Simulation summary

crystal & space group & case & functional & result & expt. \\
\hline
intermetallic Pd$_{5}$AgSn$_{2}$ & Amm2, No. 38 & pressure: 5 GPa & PBEsol & theoretical E$_{g}$ 0.0 eV & - \\
moganite (SiO$_{2}$) & C2/c, No. 15 & - & PBEsol & effective mass of electrons 0.50 m0 & SiO2 (amorphous): electron mass = 0.5 m_e (film, tunnelling effective mass, thermally grown thin oxide, Fowler-Nordheim tunnelling) \\
Al1 As5 Ga7 P3 & Cm, No. 8 & biaxially strained by +1.6% in the (001) plane & PBE0@PBE & theoretical smallest direct gap 2.200 eV & - \\
HfZr$_{2}$O$_{6}$ (hafnium zirconium oxide) & C2, No. 5 & at the lattice parameters of HfTi$_{2}$O$_{6}$ & PBEsol & ε(0) 6 & - \\